* tetragonal Be12Ti: DFT (PBE) volume 9 Å³/atom
* In4PAs3 (space group P-43m): GFN1-xTB (tight binding) volume 28 Å³/atom
* Ba1 Cl1 P1 (space group Cc), -2% (001) biaxial strain: DFT (PBEsol) volume 29 Å³/atom
* In1 N2 Sc1 (space group P3m1): DFT (PBEsol) volume 15 Å³/atom